Sc (Fm-3m), (111) surface, 8.1 Å film | r2SCAN meta-GGA | surface energy per unit area 1.28 J/m2
rock-salt LiCl (Fm-3m), (110) surface, 9.0 Å film | SevenNet-l3i5 (machine-learned potential) | surface energy per unit area 0.31 J/m2
(111) fcc rhodium surface, 8.7 Å film | r2SCAN meta-GGA (remark: doubtful: it includes the strain energy of another functional's geometry) | surface energy per unit area 2.20 J/m2
(100) tetragonal ordered In0.6Ga0.4As surface (#119), 6.4 Å film | DFT (PBE) | surface energy per unit area 0.51 J/m2
MgFeO2 (R-3m), (11-20) surface, 5.9 Å film | DFT (PBEsol) | surface energy per unit area 1.72 J/m2
(11-20) rhombohedral Ag2Cu3Cl4Br surface (#160), 3.9 Å film | PET-OMat-S (machine-learned potential) | surface energy per unit area 0.04 J/m2
(100) tetragonal CeNi2SiGe surface (#107), 8.2 Å film | PET-OMat-S (machine-learned potential) | surface energy per unit area 1.39 J/m2
hexagonal K3P (potassium phosphide) (#194), (0001) slab, 15.2 Å film | DFT (PBEsol) (remark: doubtful: it includes the strain energy of another functional's geometry) | surface energy per unit area 0.24 J/m2
(010) monoclinic In3Al2P3As2 surface (#8), 6.1 Å film | PET-OMat-S (machine-learned potential) | surface energy per unit area 0.64 J/m2
(100) tetragonal TiVO4 surface (#119), 5.7 Å film | DFT (PBE) | surface energy per unit area 0.49 J/m2
(11-20) rhombohedral PbGeCSi surface (#160), 3.8 Å film | PET-OMat-S (machine-learned potential) | surface energy per unit area 0.75 J/m2
(11-20) WC-type chromium monocarbide surface, 5.3 Å film | DFT (PBEsol) (remark: doubtful) | surface energy per unit area 3.92 J/m2